First-principles data

Task: estimate the HSE06 ΔSCF on r2SCAN+rVV10 geometries result for a surface Hf atom (bonded to 4 O and 2 F; 3.4 Å below the surface's top heavy atom) of amorphous HfO2 with 6.7 F atoms/nm² (remark: its lab check passed, but had no case like this; one small patch, and a learned potential made the glass; the surface is metastable, as it has a lower form; less sure for a transition metal in a compound).
Answer: Hf 4f7/2 relative binding energy (substrate line set to zero) 0.92 eV